We ran vdW-DF on Nb3WIr4Si4 (space group Pm) (remark: doubtful: it includes the strain energy of another functional's geometry) and found that its formation energy per atom is -0.57 eV atom⁻¹.
We ran SevenNet-0 (machine-learned potential) on AuAlZr2O6 (space group Pmm2, no. 25) and found that its G_VRH is 15.59 GPa, its Young's modulus E in the Hill approximation is 44.32 GPa, its VRH Poisson's ratio is 0.422, its longitudinal wave speed cL in a polycrystal is 4.567 km/s, its shear sound speed (polycrystalline) is 1.681 km/s and its Debye temperature ΘD from the average sound velocity is 229.8 K.
We ran PBEsol on InGaAl2N4 (space group P-42m, no. 111) (+1.6% uniaxial strain along [001]) and found that its electron effective mass m* is 0.20 m_e.
We ran PBEsol on Sr3Zr3Co2Ni2 (space group Cm, no. 8) (+0.5% biaxial strain in the (100) plane) and found that its DOS within ~0.2 eV of EF is 0.982 states/eV per atom, its elastic strain energy is 0.194 meV per atom and its average in-plane stress (tensile positive) is 0.405 GPa.
We ran PBE on Hf3ZrO8 (space group Amm2) (-0.5% uniaxial strain along [001]) and found that its lattice constant a is 3.600 Å, its b-axis length is 7.196 Å, its c-axis length is 10.43 Å, its density is 9.276 g/cm3, its average nearest-neighbor distance is 2.068 Å and its shortest bond length from O to its first coordination sphere is 2.064 Å.
We ran PBEsol on ordered Hf0.25Zr0.75O2 (space group Amm2, no. 38) and found that its electron effective mass m* is 0.79 m_e.
When Ga3Al2As3Sb2 (space group I-4m2, no. 119) (at 6 GPa) is calculated with CHGNet 0.3.0+D3(BJ) (machine-learned potential) (remark: doubtful: it relaxed to a cell whose proportions differ from the given one's by over 8%), the mean atomic volume is 22.9 A^3/atom.
We ran PBE+D3(BJ) on WMo3S6Se2 (space group Cm, no. 8) (at 4 GPa) and found that its mean atomic volume is 16.9 A^3/atom.